First-principles data

Calculations on AlMe3 adsorbed on aminated monoclinic HfO2(001), with 3.8 bridging NH2 and 3.8 bridging OH per nm² (undissociated, 0.95 molecules/nm²) with r2SCAN+rVV10 (remark: not checked against measurements; the surface is metastable, as it has a lower form) yield an adsorption energy referenced to half a gas-phase Al2Me6 dimer of -1.06 eV.
With RPBE//r2SCAN+rVV10, we obtain for the reaction InCH3(g) → InCH3* (adsorption of a growth species) on clean (11-20) AlN (1.07 nm² supercell) (remark: not checked against measurements) an adsorption energy (negative if bound) of -1.20 eV.
With RPBE-D3//r2SCAN+rVV10, we obtain for BH3 on low-cristobalite SiO2(101) with OSiMe3 and OH densities of 2.4 and 2.4 per nm², respectively (undissociated, 0.61 molecules/nm²) (remark: not checked against measurements; distant slab atoms move, so it may depend on the cell's size; one of several forms of this termination; at best metastable, as a reacted form is lower in r2SCAN+rVV10) an adsorption energy per half B2H6 molecule consumed, free B2H6 as reference of 0.38 eV.
With r2SCAN+rVV10, we obtain for AlCl3 on NH2/OH/NH-terminated amorphous Si2N2O (1.7/3.4/3.4 groups per nm²) (undissociated, 0.85 molecules/nm²) (remark: not checked against measurements; one small patch, and a learned potential made the glass; the surface is metastable, as it has a lower form; a bond of the surface opens) an adsorption energy per half Al2Cl6 molecule consumed, free Al2Cl6 as reference of -1.64 eV.
With rev-vdW-DF2, we obtain for Cl(ads) on the Ir (111) facet (1.7 Cl atoms per nm², energetically preferred site) (remark: this method missed its lab check on pure metals) an adsorption energy (Cl taken from gaseous HCl minus ½ H2, negative if exothermic) of -0.94 eV.
With r2SCAN+rVV10, we obtain for AlMe2Cl adsorbed on amorphous Al2O3 with 7.2 OH per nm² (coverage 0.90 per nm², intact) (remark: not checked against measurements; one small patch, and a learned potential made the glass; the surface is metastable, as it has a lower form; a bond of the surface opens) an adsorption energy relative to half a free dimethylaluminium chloride molecule, [AlMe2Cl]2 of -1.53 eV.
With HSE06-D3(BJ) on r2SCAN+rVV10 geometries, we obtain for one CH4 molecule on free-standing nanoporous graphene (one C6 ring removed, 6 pore-edge C atoms replaced by O) (remark: r2SCAN+rVV10 missed its lab check on the few such cases measured) a ΔE_ads in the physisorption well (negative when bound) of -0.144 eV.
With HSE06-D3//r2SCAN+rVV10, we obtain for AlMe3 adsorbed on bare amorphous InGaZnO4 (undissociated, 0.86 molecules/nm²) (remark: not checked against measurements; one small patch, and a learned potential made the glass; at best metastable, as a reacted form is lower in r2SCAN+rVV10) an adsorption energy referenced to half a gas-phase Al2Me6 dimer of -1.92 eV.
Calculations on one Cl2 molecule on unsupported monolayer h-BN containing a four-vacancy cluster (one N site and its three first neighbors) with substitutional O at its 6 edge sites with HSE06-D3(BJ) on r2SCAN+rVV10 geometries (remark: r2SCAN+rVV10 missed its lab check on the few such cases measured) yield a ΔE_ads in the physisorption well (negative when bound) of -0.249 eV and an E_ads at the in-pore minimum (free-gas reference, negative if exothermic) of 1.29 eV.
Calculations on AlMe2Cl adsorbed on hydroxylated wurtzite ZnO(0001), with 5.6 bridging OH per nm² (undissociated, 0.92 molecules/nm²) with HSE06-D3//r2SCAN+rVV10 (remark: not checked against measurements; the slab has an unscreened polarization field; at best metastable, as a reacted form is lower in r2SCAN+rVV10; a bond of the surface opens) yield an adsorption energy relative to half a free dimethylaluminium chloride molecule, [AlMe2Cl]2 of -2.61 eV.
With RPBE//r2SCAN+rVV10, we obtain for the reaction GaCH3(g) → GaCH3* (adsorption of a growth species) on pristine mixed-dimer-terminated GaP(001)-2×4 (2.36 nm² surface cell) (remark: not checked against measurements; a bond of the slab itself opens) an adsorption energy (negative values indicate binding) of -1.24 eV.
With rev-vdW-DF2, we obtain for AlCl3 adsorbed on Cu(100), with half a layer of Cl in fourfold hollows (c(2×2)) (undissociated, 0.99 molecules/nm²) (remark: not checked against measurements) an adsorption energy per half Al2Cl6 molecule consumed, free Al2Cl6 as reference of 0.02 eV.
Calculations on AlMe2Cl adsorbed on 4H-SiC(0001), with one H on each top Si atom (undissociated, 1.02 molecules/nm²) with RPBE-D3//r2SCAN+rVV10 (remark: not checked against measurements) yield an adsorption energy relative to half a free dimethylaluminium chloride molecule, [AlMe2Cl]2 of 0.18 eV.
Calculations on AlCl3/monolayer WS2, freestanding (undissociated, 0.72 molecules/nm²) with RPBE-D3//r2SCAN+rVV10 (remark: not checked against measurements) yield an adsorption energy per half Al2Cl6 molecule consumed, free Al2Cl6 as reference of -0.23 eV.
Calculations on an isolated Ne atom on free-standing pristine single-layer 1H-WS2 with RPBE-D3(0) on r2SCAN+rVV10 geometries (remark: r2SCAN+rVV10 missed its lab check on the few such cases measured) yield a ΔE_ads in the physisorption well (negative when bound) of -0.053 eV and an E_ads at the in-pore minimum (free-gas reference, negative if exothermic) of 9.39 eV.
Calculations on adsorbed AlCl3 on rutile GeO2(110) after fluorination to 5.6 terminal plus 5.6 bridging F per nm² (undissociated, 0.93 molecules/nm²) with HSE06-D3//r2SCAN+rVV10 (remark: not checked against measurements; the gap nearly closes, so it's sensitive to the cell and method; depends on the slab's thickness; at best metastable, as a reacted form is lower in r2SCAN+rVV10) yield an adsorption energy per half Al2Cl6 molecule consumed, free Al2Cl6 as reference of -0.29 eV.
Calculations on one Xe atom on free-standing monolayer h-BN with a six-atom hole (one ring) whose 6 rim atoms each carry one H with rev-vdW-DF2 on r2SCAN+rVV10 geometries (remark: r2SCAN+rVV10 missed its lab check on the few such cases measured) yield a ΔE_ads in the physisorption well (negative when bound) of -0.154 eV.
Calculations on AlMe2Cl adsorbed on bare tetragonal SrTiO3(001), TiO2-ended (undissociated, 0.83 molecules/nm²) with r2SCAN+rVV10 (remark: not checked against measurements; partly dissociated, with a bond stretched by over 18%; the real surface's reconstruction is left out; at best metastable, as a reacted form is lower in r2SCAN+rVV10) yield an adsorption energy relative to half a free dimethylaluminium chloride molecule, [AlMe2Cl]2 of -2.13 eV.
Calculations on atomic N on the Si-terminated NiSi2(111) surface (2.0 N atoms/nm², most stable site) with r2SCAN+rVV10 on rescaled rev-vdW-DF2 geometries (remark: the same calculation in rev-vdW-DF2 missed its lab check on pure metals) yield a N adsorbate formation energy relative to NH3(g) less 3/2 H2(g) (negative means exothermic) of 1.64 eV.
With RPBE on rescaled rev-vdW-DF2 geometries, we obtain for B(ads) on the Rh (111) facet (1.8 B atoms per nm², energetically preferred site) (remark: the same calculation in rev-vdW-DF2 missed its lab check on pure metals) a B adsorbate formation energy relative to BH3(g) less 3/2 H2(g) (negative means exothermic) of -1.05 eV.
With r2SCAN+rVV10, we obtain for BH3 adsorbed on hydroxylated anatase TiO2(001), with 4.7 terminal OH per nm² (coverage 0.78 per nm², intact) (remark: not checked against measurements; the real surface's reconstruction is left out; at best metastable, as a reacted form is lower in r2SCAN+rVV10) an adsorption energy per half B2H6 molecule consumed, free B2H6 as reference of -0.18 eV.
Calculations on one He atom on free-standing graphene with a divacancy with HSE06-D3(BJ) on r2SCAN+rVV10 geometries (remark: r2SCAN+rVV10 missed its lab check on the few such cases measured) yield a ΔE_ads in the physisorption well (negative when bound) of -0.021 eV.
With r2SCAN+rVV10 on rescaled rev-vdW-DF2 geometries, we obtain for atomic N on the ferromagnetic Co(0001) surface (2.1 N atoms per nm², energetically preferred site) (remark: the same calculation in rev-vdW-DF2 missed its lab check on pure metals) a N adsorbate formation energy relative to NH3(g) less 3/2 H2(g) (negative means exothermic) of 0.85 eV.
Calculations on a pristine free-standing hexagonal SiO2 bilayer with one Kr atom on it with HSE06-D3(BJ) on r2SCAN+rVV10 geometries (remark: r2SCAN+rVV10 missed its lab check on the few such cases measured) yield a ΔE_ads in the physisorption well (negative when bound) of -0.156 eV and an E_ads at the in-pore minimum (free-gas reference, negative if exothermic) of 0.374 eV.
With rev-vdW-DF2, we obtain for AlCl3 on the (0001) surface of θ-TaN with a full NH layer in the positions of the next N (undissociated, 1.12 molecules/nm²) (remark: not checked against measurements; an idealized termination; a bond of the surface opens) an adsorption energy per half Al2Cl6 molecule consumed, free Al2Cl6 as reference of -1.17 eV.
With ωB97M-V//r2SCAN+rVV10, we obtain for AlMe2Cl adsorbed on hydroxylated β-Ga2O3(010), with 5.8 terminal OH and 5.8 bridging OH per nm² (undissociated, 0.73 molecules/nm²) (remark: not checked against measurements) an adsorption energy relative to half a free dimethylaluminium chloride molecule, [AlMe2Cl]2 of -1.33 eV.
Calculations on AlMe3 adsorbed on TiN(111), with a full layer of O in the places of the next N (undissociated, 1.08 molecules/nm²) with r2SCAN+rVV10 (remark: not checked against measurements; an idealized termination; at best metastable, as a reacted form is lower in r2SCAN+rVV10; a bond of the surface opens) yield an adsorption energy referenced to half a gas-phase Al2Me6 dimer of -0.54 eV.
Calculations on C adsorbed on Si-terminated CoSi2(111) (2.0 C atoms per nm², energetically preferred site) with r2SCAN+rVV10 on rescaled rev-vdW-DF2 geometries (remark: the same calculation in rev-vdW-DF2 missed its lab check on pure metals; the thin clean slab is slightly more stable with its upper planes slid) yield an E_ads = E(slab + C) − E(slab) − [E(CH4, gas) − 2 E(H2, gas)] of 3.47 eV.
Calculations on bare GaSb(110) with adsorbed AlMe2Cl (undissociated, 0.63 molecules/nm²) with RPBE-D3//r2SCAN+rVV10 (remark: the same calculation in r2SCAN+rVV10 missed its lab check) yield an adsorption energy relative to half a free dimethylaluminium chloride molecule, [AlMe2Cl]2 of -0.56 eV.
With r2SCAN+rVV10, we obtain for AlMe3 adsorbed on GaN(0001), with OH on three in four of the top Ga atoms and H2O on the rest (coverage 0.95 per nm², intact) (remark: not checked against measurements; the slab has an unscreened polarization field; the surface is metastable, as it has a lower form; at best metastable, as a reacted form is lower in r2SCAN+rVV10) an adsorption energy referenced to half a gas-phase Al2Me6 dimer of -0.79 eV.
With r2SCAN+rVV10, we obtain for the AlCl3/Si0.5Ge0.5(100) adsorption system, clean p(2×2) substrate with buckled dimers (undissociated, 0.82 molecules/nm²) (remark: this method missed its lab check; one random arrangement of the alloy) an adsorption energy per half Al2Cl6 molecule consumed, free Al2Cl6 as reference of -1.31 eV.
Calculations on AlMe3 adsorbed on hydroxylated rutile SnO2(110), with 4.7 terminal OH and 4.7 bridging OH per nm² (undissociated, 0.78 molecules/nm²) with RPBE-D3//r2SCAN+rVV10 (remark: not checked against measurements; depends on the slab's thickness; at best metastable, as a reacted form is lower in r2SCAN+rVV10) yield an adsorption energy referenced to half a gas-phase Al2Me6 dimer of -0.58 eV.